Task: estimate the r2SCAN result for YNb2Fe2 [I4/mmm, No. 139].
Answer: ħω_p 3.31 eV, square root of the mean-square Fermi velocity 3.77 ×10⁵ m/s, electrical resistivity times electron MFP 17.8 ×10⁻¹⁶ Ω m², smallest principal plasma frequency 2.66 eV, ħω_p (max) 3.59 eV and product of bulk resistivity and mean free path (ρ_0λ) along the optimal axis 16.0 ×10⁻¹⁶ Ω m²

Q: What does r²SCAN+rVV10 give for Ag5SiTe6 [C2/m, No. 12]?
A: The ħω_p is 3.41 eV, the square root of the mean-square Fermi velocity is 4.96 ×10⁵ m/s, the electrical resistivity times electron MFP is 22.0 ×10⁻¹⁶ Ω m², the smallest principal plasma frequency is 3.16 eV, the ħω_p (max) is 3.56 eV and the product of bulk resistivity and mean free path (ρ_0λ) along the optimal axis is 20.4 ×10⁻¹⁶ Ω m².

Task: estimate the r2SCAN result for Ag2In8Ga [C2/m].
Answer: ħω_p 6.33 eV, square root of the mean-square Fermi velocity 10.1 ×10⁵ m/s, electrical resistivity times electron MFP 12.9 ×10⁻¹⁶ Ω m², smallest principal plasma frequency 5.94 eV, ħω_p (max) 6.64 eV and product of bulk resistivity and mean free path (ρ_0λ) along the optimal axis 12.1 ×10⁻¹⁶ Ω m²

Task: estimate the r2SCAN result for Ta4Nb3Au2 [C2/m].
Answer: ħω_p 3.36 eV, square root of the mean-square Fermi velocity 3.01 ×10⁵ m/s, electrical resistivity times electron MFP 14.4 ×10⁻¹⁶ Ω m², smallest principal plasma frequency 2.97 eV, ħω_p (max) 3.85 eV and product of bulk resistivity and mean free path (ρ_0λ) along the optimal axis 11.4 ×10⁻¹⁶ Ω m²

Task: estimate the r²SCAN+rVV10 result for Sb2AsP [Pm, No. 6].
Answer: ħω_p 2.08 eV, square root of the mean-square Fermi velocity 6.97 ×10⁵ m/s, electrical resistivity times electron MFP 82.9 ×10⁻¹⁶ Ω m², smallest principal plasma frequency 2.03 eV, ħω_p (max) 2.15 eV and product of bulk resistivity and mean free path (ρ_0λ) along the optimal axis 75.5 ×10⁻¹⁶ Ω m²

Task: estimate the r2SCAN result for CaPd2PtB [P4/mmm, No. 123].
Answer: ħω_p 4.57 eV, square root of the mean-square Fermi velocity 4.74 ×10⁵ m/s, electrical resistivity times electron MFP 12.3 ×10⁻¹⁶ Ω m², smallest principal plasma frequency 4.38 eV, ħω_p (max) 4.94 eV and product of bulk resistivity and mean free path (ρ_0λ) along the optimal axis 10.2 ×10⁻¹⁶ Ω m²

Task: estimate the r²SCAN+U result for CuMg4O5 [I4/mmm, No. 139].
Answer: ħω_p 1.36 eV, square root of the mean-square Fermi velocity 3.32 ×10⁵ m/s, electrical resistivity times electron MFP 93.4 ×10⁻¹⁶ Ω m², smallest principal plasma frequency 0.08 eV, ħω_p (max) 1.67 eV and product of bulk resistivity and mean free path (ρ_0λ) along the optimal axis 62.3 ×10⁻¹⁶ Ω m²

Task: estimate the r2SCAN result for Pd14GaGe [Amm2].
Answer: ħω_p 3.32 eV, square root of the mean-square Fermi velocity 2.39 ×10⁵ m/s, electrical resistivity times electron MFP 12.6 ×10⁻¹⁶ Ω m², smallest principal plasma frequency 3.02 eV, ħω_p (max) 3.61 eV and product of bulk resistivity and mean free path (ρ_0λ) along the optimal axis 11.2 ×10⁻¹⁶ Ω m²

Q: What does r²SCAN+rVV10 give for BaPdAuSb2 [P2_1/m, No. 11]?
A: The ħω_p is 3.78 eV, the square root of the mean-square Fermi velocity is 6.28 ×10⁵ m/s, the electrical resistivity times electron MFP is 23.1 ×10⁻¹⁶ Ω m², the smallest principal plasma frequency is 2.81 eV, the ħω_p (max) is 4.38 eV and the product of bulk resistivity and mean free path (ρ_0λ) along the optimal axis is 17.5 ×10⁻¹⁶ Ω m².

Q: What does r2SCAN give for La3Ru [Cmcm, No. 63]?
A: The ħω_p is 2.66 eV, the square root of the mean-square Fermi velocity is 2.67 ×10⁵ m/s, the electrical resistivity times electron MFP is 20.1 ×10⁻¹⁶ Ω m², the smallest principal plasma frequency is 2.32 eV, the ħω_p (max) is 3.01 eV and the product of bulk resistivity and mean free path (ρ_0λ) along the optimal axis is 17.1 ×10⁻¹⁶ Ω m².

Q: What does r2SCAN give for BaRuAuP [P4/nmm, No. 129]?
A: The ħω_p is 3.46 eV, the square root of the mean-square Fermi velocity is 5.42 ×10⁵ m/s, the electrical resistivity times electron MFP is 24.9 ×10⁻¹⁶ Ω m², the smallest principal plasma frequency is 1.82 eV, the ħω_p (max) is 4.04 eV and the product of bulk resistivity and mean free path (ρ_0λ) along the optimal axis is 19.2 ×10⁻¹⁶ Ω m².

Q: What does r2SCAN give for Y2Co2Zn3 [C2/m, No. 12]?
A: The ħω_p is 2.28 eV, the square root of the mean-square Fermi velocity is 2.65 ×10⁵ m/s, the electrical resistivity times electron MFP is 29.0 ×10⁻¹⁶ Ω m², the smallest principal plasma frequency is 1.43 eV, the ħω_p (max) is 3.04 eV and the product of bulk resistivity and mean free path (ρ_0λ) along the optimal axis is 18.2 ×10⁻¹⁶ Ω m².